Calculated properties

N diffusion along the Σ19 (116)[1-10] symmetric tilt grain boundary in bcc Mo
functional: DFT-PBEsol
remark: the same calculation in r2SCAN missed its lab check
energy penalty for substitutional occupancy by N relative to its most stable state there: 0.90 eV
E(N_i) − E(most stable N state there): 0.00 eV

rock-salt CTa, Nb substituting for Ta (Nb(Ta))
functional: DFT-PBEsol
remark: not checked against measurements
relaxation volume ΔV_rel: 0.2 Å³
dE_f/dε for biaxial strain in the (001) plane, tension positive: -6 meV/%
strain derivative of the defect formation energy under uniaxial tension along [100]: -3 meV/%

SeZn, Bi substituting for Se (Bi(Se))
functional: hybrid DFT (HSE06)
remark: spin-orbit coupling matters here, and is left out; the host's gap may be too narrow; not checked against measurements
charge-state transition level (+/0) referenced to the VBM: 0.70 eV
donor ionization energy (+/0): 1.72 eV
acceptor ionization energy (0/−): 1.25 eV
charge-state transition level (0/−) under the CBM: 1.17 eV

ordered AlSb₀.₇₅As₀.₂₅ in P-43m, F substituting for As (F(As)), ordered compound, μ_i set to the pure elements
functional: hybrid DFT (HSE06)
remark: not checked against measurements
defect formation enthalpy with the Fermi energy at midgap: -0.89 eV
preferred defect charge q with the electron chemical potential at mid-gap: 0.00 e
defect formation energy of the +2 charge state for E_F at the valence band edge: -1.82 eV
defect formation energy of the 0 charge state for E_F at the valence band edge: -0.89 eV
defect formation energy of the -2 charge state for E_F at the valence band edge: 1.51 eV

reaction AlI* → Al* + I* on Al/Cu-terminated η2-CuAl(001) (axes b < c < a)
functional: RPBE//rev-vdW-DF2
E_a from the adsorbed reactant: 0.18 eV
transition-state level on the energy profile, with the gas-phase reactant as zero: -1.40 eV

amorphous In-Zn mixed oxide with a molar In-to-Zn ratio of 5:1, O atom (bonded to 3 In and 1 Zn; 2.96 Å from the defect) at two interstitial H from a split H2 (charge 0; as one H on metal and a hydroxyl; the metals nearest to either H are In at 1.8 Å, Zn at 2.3 Å, Zn at 2.4 Å, In at 2.8 Å and In at 2.8 Å)
functional: DFT (r2SCAN)
remark: not checked against measurements; a learned potential made the glass; with the core hole its sign may differ
initial-state O 1s core-level binding energy shift relative to the O average in the defect-free film: 0.11 eV
change in the atom's initial-state O 1s binding energy on introducing the defect: -0.26 eV

Y,Cl-codoped monoclinic ZrO₂ (P21/c) with Y on 3.12% of cation sites and Cl on 1.56% of anion sites, zero stress, one Zr₃₁YO₆₃Cl special quasirandom structure (SQS)
functional: DFT (LDA)
remark: not checked against measurements
shortest edge length of the pseudo-cubic unit cell: 5.101 Å
intermediate pseudocubic lattice constant: 5.216 Å
longest pseudocubic lattice constant: 5.224 Å

beta-ZrF₄ (100), ligand transfer F* + Zn(CH3)2 → CH3* + ZnF(CH3), which hands CH3 to a top Zr atom (originally bonded to 6 F), surface area of 1.54 nm² per cell
functional: HSE06-D3(BJ)//r2SCAN+rVV10
remark: r2SCAN+rVV10 missed its lab check on barriers; the saddle covers only part of the step; the saddle may be that of another motion
activation energy E_a, referenced to the adsorbed state: 0.06 eV
energy of the TS referenced to the separated reactants: -0.48 eV
reverse barrier height referenced to the adsorbed products: 0.18 eV
overall barrier height with desorption, max(E_j − E_i) for state j after state i: 1.84 eV